Simulation summary

Formula; Symmetry; System; Functional; Result
rhombohedral Al₄C₃; -; (11-20)-oriented surface, t_film = 8.3 Å; PET-MAD-S 1.6+D3(BJ) (machine-learned potential); surface energy σ 2.26 J/m^2
Ni₆CuAg₂In₃; P-6m2, no. 187; -; PET-OMat-S (machine-learned potential); "G_H 35.48 GPa; Young's modulus (Voigt–Reuss–Hill average) 95.98 GPa; elastic stiffness c11 145.2 GPa; elastic stiffness c12 81.83 GPa; elastic stiffness c13 84.43 GPa; elastic stiffness c33 194.1 GPa"
HfTiCl₈; P2, no. 3; -; PET-OMat-S+D3(BJ) (machine-learned potential); "G_H 6.20 GPa; Young's modulus (Voigt–Reuss–Hill average) 15.92 GPa; maximum zone-centre phonon frequency ω_max of the modelled cell 444.2 cm⁻¹; excess enthalpy over a mechanical mixture of P2/c HfCl₄ and P2/c TiCl₄ -0.707 meV/atom"
WMoN2; P63/mmc; neutral Mo-on-W antisite, under +0.75% of biaxial strain in the (0001) plane (on the ordered crystal's own axes), 32-atom cell, from the pure elements; DFT-PBE; E_form -0.56 eV